Simulation summary

Crystal  Symmetry  System  Theory  Formation energy [eV]
AsSb3Te3  C2/m, no. 12  neutral vacancy on the Sb sublattice (site 1 of 3), pure-element reservoirs, 42-atom supercell  r2SCAN+D3(BJ)  1.51